First-principles data

Formula; Case; Method; Remark; Stable charge state q for all Fermi levels in the gap of the WS2 monolayer [e]
an O vacancy near the interface of amorphous HfO2 on monolayer WS2; 2.2 Å into the amorphous HfO2 from interface 2, at a site bonded to 3 Hf; r2SCAN+rVV10; "one site in one model; shallow levels aren't counted; a lower structure may be missing"; 2